Simulation summary

substitutional S on one Si site 4.5 Å below the Si-terminated IrSi(011) surface, unit cell with b < a < c by BEEF-vdW on rescaled rev-vdW-DF2 geometries (remark: the same calculation in rev-vdW-DF2 missed its lab check on pure metals; a whole plane shifted sideways, so it may depend on the slab's size) → substitution energy of S for Si (S referenced to gas-phase H2S minus H2, Si to solid Si) 1.82 eV
the (111) surface of cubic (Fm-3m) ZrO2, bare, lowest termination found by r²SCAN+rVV10 (remark: not checked against measurements; keeps its phase only while its symmetry is held) → surface energy 1.27 J/m²
a-In–Ga–Zn–O with cation ratio In:Ga:Zn = 2:1:1, In atom (bonded to 5 O at 2.08 to 2.20 Å), quenched, defect-free, sample ID 6 by HSE06 on r²SCAN geometries (remark: such values missed their lab check, which had only other elements; a learned potential made the glass) → ¹¹⁵In quadrupole coupling C_Q (eQV_zz/h) 77 MHz
BN in F-43m, As on B's site by r²SCAN with HSE06 band edges (remark: an unsure finite-size correction; such peaks were too low in GaN) → vertical emission energy for radiative hole capture by the +1 state 2.62 eV
Al- and V-codoped o-HfO2 (Pca2₁), Al at 3.12% and V at 3.12% of the cation sublattice, 0 GPa, Hf30AlVO64 quasirandom supercell, single configuration by r²SCAN+rVV10 → ⟨ε^S⟩, static relative permittivity 24.3, long-axis (a) static dielectric constant, strain-clamped 21.8, εb at fixed strain (static) 25.8, static dielectric constant parallel to the polarization axis c at constant strain 25.2
Ge-substituted ZrO2 with the tetragonal P42/nmc structure and an Ge cation fraction of 6.25%, lattice-matched to the polar phase's (001) plane under +3% biaxial strain, own minimum-energy orientation, cation disorder from a single Zr30Ge2O64 SQS by r2SCAN (remark: the same calculation in r2SCAN+rVV10 missed its lab check; the tetragonal cell is distorted, and is tetragonal only on average) → energy with respect to the monoclinic-phase film 35.5 meV per formula unit
the gas-phase dissociative ionization e⁻ + GeMe3(OiPr) → GeMe2(OiPr)⁺ + CH3 + 2 e⁻ by B2GP-PLYP-D3(BJ)//ωB97X-D3(BJ) (remark: not checked against measurements) → reaction threshold energy from thermochemistry at 0 K 9.48 eV
pristine Ru(0001), reaction [C4H7O2]* + HfCl4 → Cl* + [C4H7O2]HfCl3* at a full inhibitor layer of butanoic acid (bound by nPrCOOH → C4H7O2* + ½ H2; 6.3 per nm²), in-plane cell area 1.57 nm², pressure of the gas 10 Pa by transition-state theory on rev-vdW-DF2//r²SCAN+rVV10 (remark: not checked against measurements; from a constrained structure, not a true saddle; the final products' energy is unknown; with estimated vibrations) → log10 of net reaction events per site per second at 150 °C, disregarding competing reactions -48.3, log10 of net reaction events per site per second at 250 °C, disregarding competing reactions -39.2, log10 of net reaction events per site per second at 350 °C, disregarding competing reactions -33.0
clean NiAl(110), surface Ni atom (bonded to 6 Al and 4 Ni, and to Se of the adsorbate; level with the adsorbate-free surface's top heavy atom) beside intact adsorbed H2Se, at a coverage of 1.08/nm² by RPBE ΔSCF on r²SCAN+rVV10 geometries (remark: its lab check passed, but had no case like this; at best metastable, as a reacted form is lower) → Ni 2p3/2 XPS peak position on a Fermi-referenced binding-energy scale calibrated with one measured line 852.73 eV, XPS chemical shift of Ni 2p3/2 from the substrate component -0.14 eV
titanium diboride in P6/mmm, Cu dissolved, chemical potentials bounded by the elemental phases or spontaneous vacancy formation, competing compounds not considered by RPBE on r²SCAN geometries (remark: not checked against measurements; may not be converged with the cell's size; this route is in doubt) → equilibrium Ea for interstitial diffusion from the ground-state site, Ti-rich 6.89 eV, equilibrium Ea for interstitial diffusion from the ground-state site, B-rich 7.16 eV
polar Pca2₁ phase of Hf0.5Zr0.5O2 with 6.25 cat.% Gd and compensating vacancies on 1.56% of O sites, (001) film, -3% biaxial strain, one Hf15Zr15Gd2O63 SQS by r²SCAN+rVV10 → calculated density 8.542 g cm⁻³, effective polar phonon wavenumber 321 cm-1
CH3CH2O(ads) → CH3CHO(ads) + H(ads) on the Rh(111) surface by r²SCAN+rVV10//rev-vdW-DF2 (remark: the same calculation in rev-vdW-DF2 missed its lab check; the slab's lower magnetic state isn't used) → transition-state energy relative to the adsorbed reactant 0.56 eV
wurtzite Al0.75Sc0.25N containing 2.08 at.% yttrium relative to total cations, fully relaxed, one Al35Sc12YN48 SQS, uniform switching through the layered hexagonal (P6_3/mmc) structure by HSE06 on r²SCAN+rVV10 geometries → calculated electronic band gap (at the transition state) 3.1 eV
the (21-31) twin boundary in hcp Os by RPBE (remark: the same calculation in r2SCAN missed its lab check) → EGB 2.168 J m-2
Co(cyclo[C(CHCH3)CHCHCHCH])(EtCp) adsorbed on Si-terminated CoSi2(111) by optB88-vdW//rev-vdW-DF2 (remark: the same calculation in rev-vdW-DF2 missed its lab check) → energy of formation from Co(s), CH4(g) and H2(g) 12.95 eV
trigonal yttrium oxyfluoride, Mg-for-Y substitution (Mg_Y) by DD-RSH-CAM (remark: a further charge may be stable; this method missed its lab check) → lowest stable net charge -1 e